First-principles data

Crystal & Space group & Functional & Formation energy [eV per atom] \\
\hline
Sc$_{5}$S$_{6}$ & C2/m & r²SCAN+rVV10 & -2.25 \\